{"formula": "Cu3Nb2O8", "sg": "P-1", "case": "(0 0 1)-oriented surface, 11.5 Å film", "xc": "DFT-HSE06", "remark": "not the ground state", "surface energy per unit area [J/m²]": 0.84}